Calculated properties

Crystal	Symmetry	Theory	Remark	net spin moment [μB/atom]
alpha-diarsenic tritelluride	C2/m	r²SCAN	-	0.00
GeLa2Rh2Sn3	Amm2	r²SCAN	-	0.00
K2PtAs2	Pbca	r²SCAN	-	0.00
BrCuF3Tl2	Aea2	r²SCAN	the magnetic order is undecided	0.00
Lu4S9Tm2	P1	r²SCAN	4f moments left out	0.00
Yb2InTaO6	P21/c	r²SCAN	-	0.00
Mn4NBr5	I-4	r²SCAN+U+rVV10	-	0.00
La5Ir2	C2/c	GGA-PBE	-	0.00
BCa2N5	R-3m	r²SCAN+rVV10	-	0.00
LaMg4Si3	P4/mmm	r²SCAN	-	0.00
K5O3Rb	P4/nmm	r²SCAN	-	0.00
HoIO	P4/nmm	r²SCAN+rVV10	4f moments left out	0.00
AgInW2O8	P2/c	HSE	-	0.00
FeGaLa2N4	C2	r²SCAN+rVV10	-	0.00
B2MgO6Zr	R-3	GGA-PBE	-	0.00
BCo2LiS4	I-4	r²SCAN	-	0.00
La4N2Se3	C2/m	GGA-PBE	-	0.00
elemental bismuth (Bi)	C2/c	r²SCAN+rVV10	-	0.00
SrAc2Sc2O7	I4mm	r²SCAN	-	0.00
Na2SiSe3	C2	r²SCAN	-	0.00
tetragonal iron monoselenide	-	r²SCAN+rVV10	-	0.00
TaRhSi	Pnma	GGA-PBE	-	0.00
Cs2KCrF6	Fm-3m	r²SCAN+U	the magnetic order is undecided	0.30
Ac4C2Cl5	Immm	r²SCAN+rVV10	-	0.00